{"compound": "Y4HfZrN6", "space_group": "C2/m", "system": "-3.6% biaxial strain in the (001) plane, other dimensions held", "method": "r2SCAN meta-GGA", "lowest ω_opt(Γ) (< 0 if imaginary) [cm-1]": 141.7}
{"compound": "Mg6HgS6Se", "space_group": "R3m", "method": "r2SCAN+rVV10", "atomic volume [Å3/atom]": 23.4}
{"compound": "HfZrRu2Sn2", "space_group": "P-4m2", "method": "PET-OMAD-S (machine-learned potential)", "remark": "without LO-TO splitting", "highest phonon wavenumber at q = 0 (without LO–TO splitting) [cm-1]": 183}
{"compound": "P2Te2S", "space_group": "R-3m", "method": "vdW-DF-C09", "remark": "doubtful", "calculated minimum direct band gap [eV]": 0.571}
{"compound": "CsNaCrCl6", "space_group": "P312", "method": "r2SCAN meta-GGA", "magnetic moment per atom [μ_B/atom]": 0.22}
{"compound": "Al4P3As", "space_group": "P-4m2", "system": "-1.6% uniaxial strain along [100]", "method": "HSE06 hybrid DFT", "calculated bandgap energy [eV]": 1.93}
{"compound": "c-Zr3N4", "space_group": "I-43d", "system": "-1% biaxial strain in the (001) plane", "method": "r2SCAN+SOC", "strain energy [meV per atom]": 3.160, "mean in-plane stress (negative in compression) [GPa]": -4.591}
{"compound": "Y3InS6", "space_group": "R3", "method": "DD-PBE0", "calculated minimum direct band gap [eV]": 3.191}
{"compound": "MgCoGe", "space_group": "P4/nmm", "system": "+0.75% biaxial strain in the (001) plane", "method": "HISS", "calculated bandgap energy [eV]": 0.00}
{"compound": "HP-clinoenstatite magnesium metasilicate", "system": "at 4 GPa", "method": "HSE06 hybrid DFT", "lowest ω_opt(Γ) (< 0 if imaginary) [cm-1]": 170.8}
{"compound": "B2PAs", "space_group": "I-42d", "system": "-4.5% uniaxial strain along [110], other dimensions held", "method": "HSE06 hybrid DFT", "calculated bandgap energy [eV]": 1.44}
{"compound": "MgCdZn4Te6", "space_group": "P3m1", "method": "MS0", "electron effective mass [mₑ]": 0.11}
{"compound": "BiSbAlS4Cl", "space_group": "Cm", "method": "rVV10", "formation energy per atom [eV per atom]": -0.81}
{"compound": "Ti2GaAl3", "space_group": "Cmmm", "method": "r2SCAN meta-GGA", "electronic DOS in a window of about ±0.2 eV centered on the Fermi energy [states/eV per atom]": 0.391, "Drude plasma energy ħω_p averaged over directions [eV]": 3.780, "direction-averaged resistivity scaling figure of merit (ρ_0λ) [10⁻¹⁶ Ω m²]": 17.73}
{"compound": "Y3NiAl5", "space_group": "P-62m", "method": "SCAN", "electronic DOS in a window of about ±0.2 eV centered on the Fermi energy [states/eV per atom]": 0.307}
{"compound": "Sn3STe5", "space_group": "P3m1", "method": "DFT-LDA", "formation energy per atom [eV per atom]": -0.15}